DFT results

Formula & Symmetry & Theory & Alloy formation enthalpy from the R3m parent compounds TlO3Cl and TlO3Br [meV/atom] \\
\hline
Tl2O6BrCl & No. 160 & BEEF-vdW & 2.563 \\